First-principles data

r²SCAN gives Ba₂InSbO₆ in Fm3̄m a density of 7.08 g/cm³, an energy above competing phases of -73 meV/atom and a cohesive energy of 5.02 eV/atom. As measured, Ba2InSbO6 (tetragonal) has a density of 7.33 g/cm³. r²SCAN gives Na₂SbF₅ in P1 a density of 3.62 g/cm³. Experimentally, Na2SbF5 (orthorhombic, P212121) has a density of 3.541 g/cm³ (X-ray). GGA-PBE predicts that Ba₂ZnO₂Se in P4/mmm has a density of 5.93 g/cm³, an energy above competing phases of 84 meV/atom and a cohesive energy of 4.26 eV/atom. r²SCAN+rVV10 gives BaAgScTe₃ in Cmcm a density of 6.15 g/cm³, an energy above competing phases of 21 meV/atom and a cohesive energy of 4.20 eV/atom. r²SCAN gives LaIrGa in Pnma a density of 10.65 g/cm³, an energy above competing phases of -11 meV/atom, a cohesive energy of 5.48 eV/atom and a states at Fermi level of 0.61 per eV per atom. r²SCAN+U gives Ag₆Cr₂O₉ in Fm3̄m a density of 6.15 g/cm³ and an energy above competing phases of 38 meV/atom. r²SCAN predicts that Rh₂TiAl in Fm3̄m has a density of 8.31 g/cm³, an energy above competing phases of 18 meV/atom, a cohesive energy of 5.85 eV/atom and a states at Fermi level of 0.72 per eV per atom. r²SCAN+rVV10 gives K₂TiS₃ in C2/c a density of 2.37 g/cm³, an energy above competing phases of -37 meV/atom and a cohesive energy of 4.27 eV/atom. r²SCAN predicts that TaO(PO₄) in Cc has a density of 5.45 g/cm³, an energy above competing phases of 20 meV/atom and a cohesive energy of 6.44 eV/atom. r²SCAN+rVV10 predicts that CrVO4-type TlPO₄ has a density of 6.44 g/cm³, an energy above competing phases of -34 meV/atom and a cohesive energy of 4.69 eV/atom. r²SCAN+rVV10 gives Rh₃B₂Bi in P6̄m2 a density of 11.06 g/cm³, a cohesive energy of 5.72 eV/atom and a states at Fermi level of 0.18 per eV per atom. r²SCAN+D4 predicts that PtTe in R3̄m has a density of 11.63 g/cm³ and a states at Fermi level of 0.444 per eV per atom.